Calculated properties

LDA gives a 2D sheet of Ge2NBr (Pmn2_1) (1 layer) (remark: doubtful) an average electron effective mass of 0.29 m_0.

r²SCAN predicts that the anti-CdCl2-type cesium oxide (11-20) surface (8.3 Å film) has a surface formation energy of 0.22 J/m^2.

r²SCAN predicts that a Mn substitutional on Ir (Mn_Ir) in IrCo3 (P-6m2) (25% Mn) has a DOS near E_F (about ±0.4 eV) of 0.819 states/eV per atom, a spin polarisation near the Fermi level of -49.98 %, a net μ_spin per cell of 26.56 Bohr magnetons and a highest spin magnetic moment among all atomic sites of 3.329 Bohr magnetons.

SevenNet-0 (machine-learned potential) predicts that ordered Ge0.5Sn0.5O2 (Pmmm) has an atomic volume of 11.2 Å³ per atom.

PET-OMat-S (machine-learned potential) predicts that ordered AgBr0.5I0.5 (C2/m) has an atomic volume of 27.1 Å³ per atom.

r²SCAN predicts that a 2D sheet of WSSe (remark: doubtful) has an electron affinity of 3.49 eV.

SCAN gives ordered Na1.75Li0.25O (P-43m) (remark: doubtful: it includes the strain energy of another functional's geometry) a mixing energy relative to Li2O and Na2O in the Fm-3m structure of 41.23 meV/atom.

GGA-PBEsol predicts that neutral antisite Si on the C sublattice (Si_C) (site 4 of 6) in TiSi5C6 (P3m1) (48-atom cell) has a calculated E_LUMO − E_HOMO of 0.000 eV.

LDA predicts that the (100) surface of In2AlAs2Sb (Imm2) (6.4 Å film) has an electron affinity of 4.92 eV.

GGA-PBEsol predicts that the Pt3Ge (010) surface (C2/m) (11.7 Å film) has an E_vac − E_F of 5.35 eV.

GGA-PBE gives a C substitutional on N (C_N) (site 1 of 2) in beta-germanium nitride (P6_3/m) (1 in 16) a net μ_spin per cell of 0.999 Bohr magnetons and a highest spin magnetic moment among all atomic sites of 0.385 Bohr magnetons.

GGA-PBEsol predicts that a neutral Si monovacancy (V_Si) (next to 3 Mo, 2 Nb and 9 Si) in Nb2MoSi6 (C222) (36-atom cell) has a DOS near E_F (about ±0.4 eV) of 0.361 states/eV per atom.

GGA-PBEsol predicts that HfZrN2 (P4/mmm) has a Debye temperature derived from elastic moduli of 576.1 K.

GGA-PBEsol gives ZrTiGe2Si2 (C2) a DOS near E_F (about ±0.4 eV) of 0.357 states/eV per atom.

PET-OMAD-S (machine-learned potential) gives Co2NiSi6 (Immm) an atomic volume of 12.6 Å³ per atom.

GGA-PBE gives ordered Ga0.75Al0.25P (P3m1) a unit cell dimension a of 3.882 Å and a c of 12.78 Å.